Task: estimate the PBEsol on HSE06 geometries result for C$_\text{N}$–Hf$_\text{Al}$ in 2H-aluminum nitride (charge +1, spin 1/2, about C3v symmetry, nucleus: Hf with 3 N at 2.02 to 2.03 Å and 1 C at 2.09 Å, part of the defect, 2.09 Å from the atom with the most spin).
Answer: net spin on the atom (in its Voronoi cell) 0.115 electrons

Q: What does r²SCAN give for Mg$_\text{Ga}$–N$_\text{O}$ in β-gallium oxide (charge +3, at a 6-fold site of Ga and a 3-fold site of O, C1 symmetry, local vibrational mode: the highest of 2) (remark: its lab check passed, but had no case like this)?
A: The harmonic wavenumber is 1106 cm-1 and the harmonic wavenumber (¹⁵N in place of ¹⁴N at the defect's N) is 1085 cm-1.

Task: estimate the r²SCAN result for O$_\text{Se}$–Ta$_\text{W}$ in 2H-tungsten diselenide (2H polytype, at the measured lattice, charge -1, Cs symmetry, local vibrational mode: the highest of 4).
Answer: isotope shift of the harmonic wavenumber (¹⁸O in place of ¹⁶O at the defect's O) -28.0 cm-1

Q: What does RPBE//rev-vdW-DF2 give for CH$_3$CH$_2$OH* + O* → CH$_3$CH$_2$O* + OH* on Mo(110) (10.7 O/nm² precoverage) (cell cross-section 1.12 nm^2) (remark: not checked against measurements; the layer has a lower arrangement that the search missed)?
A: The reaction energy (each species adsorbed separately) is -0.35 eV.

Task: estimate the r2SCAN+rVV10 result for GaN(0001), with NH2 on three in four of the top Ga atoms and NH3 on the rest, after adsorbing 3.8 HF per nm² (1.05 nm² cell) (remark: from a provisional projection; the polar slab has an unscreened field).
Answer: mean ICOHP of the intact back bonds to N before the modification (surface Ga bonded to 1 F of the added atoms) -5.63 eV and mean ICOHP of the intact back bonds to N after the modification (surface Ga bonded to 1 F of the added atoms) -5.89 eV

Q: What does r²SCAN give for a Ga atom (bonded to 4 O; 2.61 Å from the defect) at interstitial H (charge +1; as a hydroxyl; nearest metals Ga at 2.5 Å, In at 2.6 Å, Ga at 2.6 Å, Ga at 2.7 Å and In at 2.8 Å) in amorphous In-Ga oxide (In:Ga = 1:1) (remark: not checked against measurements; a learned potential made the glass; includes a lasting rearrangement of the glass; without the cell's charged background, about 0.2 eV higher per unit of positive charge; with the core hole its sign may differ)?
A: The initial-state Ga 1s binding-energy shift (relative to its element's mean in the defect-free film) is -0.02 eV and the initial-state Ga 1s binding-energy shift (relative to the same atom without the defect) is 0.08 eV.

Q: What does binary-encounter-Bethe (BEB) theory on G0W0 levels//ωB97X-D3(BJ) give for gaseous Zr(NCO)(OMe)3 (name: (isocyanato)trimethoxozirconium) (remark: not checked against measurements)?
A: The total electron-impact ionization cross section at 12 eV is 0.720 Å², the total electron-impact ionization cross section at 15 eV is 2.65 Å², the total electron-impact ionization cross section at 20 eV is 7.49 Å², the total electron-impact ionization cross section at 30 eV is 14.8 Å², the total electron-impact ionization cross section at 50 eV is 21.5 Å² and the total electron-impact ionization cross section at 70 eV is 23.4 Å².

Q: What does PBEsol give for α-PbO2-type TiO2 with 4 Zn for Ti and 8 Ta for Ti in 12 formula units (lowest arrangement found, stress-free) (remark: the same calculation in r2SCAN+rVV10 missed its lab check; these methods wrongly put other TiO2 phases below rutile; the α-PbO2-type cell's phonons weren't tested)?
A: The energy relative to the rutile phase is 24.0 meV per formula unit.

Task: estimate the LAK with a full core hole on r2SCAN geometries result for an O atom (neighbours Zn at 1.96 Å (which has 4 O), Zn at 1.97 Å (5 O), In at 2.14 Å (5 O), In at 2.15 Å (6 O)) in amorphous 2:1:2 indium-gallium-zinc oxide (pristine, quenched model 7, 1 eV broadening, energies calibrated against the measured ZnO peak) (remark: such values missed their lab check; a learned potential made the glass).
Answer: onset of the O K-edge absorption (where the cross-section reaches 0.25 Mb) 532.04 eV, centroid of the O K-edge absorption (over 528 to 548 eV) 538.76 eV, peak energy of the O K-edge absorption (1st of 4 peaks) 533.3 eV, peak energy of the O K-edge absorption (2nd of 4 peaks) 535.2 eV, peak energy of the O K-edge absorption (3rd of 4 peaks) 538.3 eV and peak energy of the O K-edge absorption (4th of 4 peaks) 546.1 eV

Q: What does DD-r2SCAN give for N on O's site next to Y on Ti's site in anatase TiO2 in I41/amd (in its lowest form at each charge) (remark: the pair may not be bound; its two charges lie on unlike sites or axes; not checked against measurements)?
A: The transition level above valence band (+1/-2) is 2.55 eV, the pressure coefficient of the transition level's height above the valence band (+1/-2) is -6 meV/GPa and the pressure coefficient of the transition level's depth below the conduction band (+1/-2) is 4 meV/GPa.

Q: What does RPBE on rescaled r2SCAN geometries give for a free-standing 1.12 nm thick (111) film of RuAl in Pm-3m (13 atomic layers, both faces Al-terminated, with 6.5 F atoms/nm² adsorbed in an ordered layer on the top face, 300 K, current along [10-1]) (remark: not checked against measurements)?
A: The ballistic conductance per width is 10.5 G₀/nm, the ballistic conductance per cross-sectional area is 0.717 ×10¹⁵ S/m², the ratio to the bulk's ballistic conductance per area is 0.540, the ratio to the bulk's conductivity (at the same constant relaxation time) is 0.251 and the ratio to the clean film's ballistic conductance (along the same crystal direction) is 1.02.

Task: estimate the harmonic transition-state theory on RPBE//rev-vdW-DF2 result for the reaction Rh(hfac)(CO)2* → Rh(CF3C(O)CC(CF3)O)(CO)2* + H* on Rh(111) precovered with 7.6 H per nm² (1.57 nm² cell, hfac: hexafluoroacetylacetonate) (remark: may be too fast, as any rise to the separated fragments isn't counted).
Answer: log10 of the forward rate constant in s⁻¹ (200 °C) 1.2, log10 of the forward rate constant in s⁻¹ (300 °C) 3.4, log10 of the forward rate constant in s⁻¹ (400 °C) 4.9 and log10 of the reaction probability per collision from the gas (300 °C, if the layer doesn't block it) -16.4

Task: estimate the r2SCAN+rVV10 result for the band of the bend of OH bonded to Si (mixed with the bend of OH bonded to Mo; Mo-O stretch of O bonded to Mo; the higher in wavenumber of 2 such; one mode per cell) at the reacting site after the step O-MoOCl3* + H2O → O-MoOCl2(OH)* + HCl (earlier: MoOCl4 binds at O-H and loses Cl as HCl) on α-cristobalite SiO$_2$(101) with a single-silanol density of 4.9 nm⁻² (supercell cross-section 1.6 nm²) (remark: not checked against measurements; the product may have lower forms).
Answer: infrared intensity (per cell, field normal to the surface) 500 km/mol

Q: What does B3LYP-D4/C-PCM with no outer waters give for aqueous [Ta(C2O4)3(H2O)2]⁻ (dodecahedral, singlet, ligand bound by 6 carboxyl O; ligand, in any protonation state: oxalate)?
A: The shortest bond length from Ta to the ligand's carboxyl O is 2.044 Å, the longest bond length from Ta to the ligand's carboxyl O is 2.123 Å, the shortest bond length from Ta to water is 2.214 Å and the longest bond length from Ta to water is 2.232 Å.

Task: estimate the rev-vdW-DF2 result for an ordered monolayer of C6H6O (R-OH → RO* + ½ H2, R = phenyl) on Au(111) (clean surface) (3.43 × 10¹⁴ molecules/cm², 1 per cell) (remark: this kind of calculation missed its lab check; such tilts were far too large; without the herringbone reconstruction).
Answer: tilt of the tails from the surface normal 58 degrees

Q: What does RPBE//r2SCAN+rVV10 give for the reaction CBr4(g) → CBr3* + Br* (dissociative adsorption; CBr3 goes to the P atom and Br to the In atom) at two top atoms that face each other across a trough (bare In and bare P) on clean InP (110) facet (periodic surface cell, 1.47 nm²) (remark: r2SCAN+rVV10 missed its lab check on barriers; its electronic state is in doubt)?
A: The activation barrier (from the adsorbed state) is 0.95 eV, the transition-state energy (relative to the separated reactants) is 1.04 eV and the overall barrier (largest rise from any state to a later one) is 1.04 eV.

Q: What does HISS + one-dimensional multiphonon theory with HSE06 coupling give for Sc on Hf's site next to interstitial Cu in monoclinic HfO2 in P21/c (net spin 0 μB at charge 0 and 1 μB at charge -1, in a metastable form at charge 0) (remark: one charge is never the lowest (negative U); from an extrapolated curve; such values missed their lab check badly, and real capture can be far faster)?
A: The direct multiphonon capture cross-section at 300 K (electron capture at charge 0) is 6.6e-15 cm².

Task: estimate the HSE06 + one-dimensional multiphonon theory result for an O$_\text{i}$ center in wurtzite zinc oxide in P6$_3$mc (total magnetic moment 1 μB for q = +1 and 0 μB for q = 0) (remark: from an extrapolated curve; such values missed their lab check badly, and real capture can be far faster).
Answer: direct multiphonon capture cross-section at 300 K (hole capture at charge 0) 2.3e-16 cm², direct multiphonon capture cross-section at 150 K (hole capture at charge 0) 2.4e-16 cm², direct multiphonon capture cross-section at 450 K (hole capture at charge 0) 2.2e-16 cm², direct multiphonon capture coefficient at 300 K (hole capture at charge 0) 2.1e-09 cm³/s and activation energy of the capture cross-section near 300 K (hole capture at charge 0) 0.00 eV

Task: estimate the HSE06 result for an Ag$_\text{Si}$ center in 3C-silicon carbide (3C polytype, charge 0, spin 3/2, about Td symmetry, nucleus: Si with 4 C at 1.89 Å, 5.34 Å from the atom with the most spin, mean of 12 alike).
Answer: net spin on the atom (in its Voronoi cell) 0.000 electrons

Q: What does rev-vdW-DF2 give for WO$_2$Cl$_2$ on Si-terminated tetragonal WSi$_2$(112) in the presence of preadsorbed iodine (5.6 × 10¹⁴ atoms/cm²) (cell cross-section 1.24 nm^2) (remark: the surface itself rearranges; the layer rearranges into a lower form than its reference; an adsorbed state may be short-lived; may include a further rebuilding of the surface)?
A: The shortest bond from adsorbate W to surface Si is 2.54 Å, the shortest bond from adsorbate W to surface W is 3.04 Å, the shortest bond from adsorbate Cl to surface Si is 2.20 Å, the shortest bond from adsorbate O to surface Si is 1.76 Å, the shortest bond from adsorbate O to surface W is 2.10 Å and the longest W-Cl bond length within the adsorbate is 2.58 Å.

Task: estimate the r2SCAN on HSE06 geometries result for a Ge$_\text{Y}$ center in cubic yttrium oxide in Ia$\bar{3}$ (net charge 0, electron spin 1/2, host Y site with 6 bonds to O averaging 2.28 Å, symmetry close to C3) (remark: this charge is never the stable one).
Answer: net spin on all the Ge atoms 0.46 electrons, net spin on all the O atoms 0.50 electrons and net spin on all the Y atoms 0.04 electrons

Q: What does r2SCAN-D4//ωB97X-D3(BJ) give for the gas-phase abstraction Co(Me-amd)2 + OH → Co(CH3NC(CH2)NCH3)(Me-amd) + H2O (Me-amd: N,N'-dimethylacetamidinate) (remark: the same calculation in ωB97M-V missed its lab check on activation energies)?
A: The activation enthalpy at 298 K (from separated reactants, quintet path) is -70.7 kJ/mol.

Task: estimate the rev-vdW-DF2 result for the first-order saddle point for N diffusion into the stepped Ir(211) surface (end states: most stable surface site and most stable subsurface site down to 2.15 Å, moving atom: the most weakly adsorbed of 4 N per cell (5.5 nm⁻²), others remain adsorbed).
Answer: height of N above the clean surface's top atoms -0.56 Å, distance from N to the nearest Ir 1.90 Å, distance from N to the nearest other N of the layer 2.91 Å and Bader charge of N -0.74 e

Q: What does HSE06 give for Al on Si's site next to B on Si's site in β-Si3N4 in P63/m (charge -1, spin 1/2, about Cs symmetry, nucleus: N with 1 B at 1.63 Å, 1 Si at 1.78 Å and 1 Al at 1.90 Å, with the most spin)?
A: The isotropic ¹⁴N hyperfine coupling a is 29.6 MHz, the axial ¹⁴N hyperfine coupling b (A∥ = a + 2b) is 37.8 MHz, the quadrupole coupling eQVzz/h of ¹⁴N is 4.24 MHz, the field-gradient asymmetry η is 0.59, the net spin on the atom (in its Voronoi cell) is 0.776 electrons and the net s spin on the atom (in its PAW sphere) is 0.020 electrons.